Task: estimate the DFT (r2SCAN) result for Zn$_2$Cu$_8$Ti (C2/m).
Answer: N(E$_F$) 0.38 per eV per atom

Q: What does DFT (r2SCAN) give for Ga$_5$Ag$_5$Mg$_2$ (C2/m)?
A: The N(E$_F$) is 0.32 per eV per atom.

Task: estimate the DFT (r2SCAN) result for LaRuRhP2 (I-4m2).
Answer: N(E$_F$) 0.35 per eV per atom

Task: estimate the r2SCAN+rVV10 result for Ni$_2$NbTeSe$_2$ (P2$_1$/m).
Answer: N(E$_F$) 0.58 per eV per atom

Task: estimate the DFT (r2SCAN) result for Ru$_3$Ta (I4/mmm).
Answer: N(E$_F$) 0.98 per eV per atom

Q: What does DFT (r2SCAN) give for VPd$_2$Te$_4$ (C2/m)?
A: The N(E$_F$) is 0.55 per eV per atom.

Q: What does DFT (r2SCAN) give for half-Heusler NiZrSb?
A: The N(E$_F$) is 0.55 per eV per atom.

Q: What does DFT (r2SCAN) give for AlAu$_4$Li$_3$ (I4/mmm)?
A: The N(E$_F$) is 0.24 per eV per atom.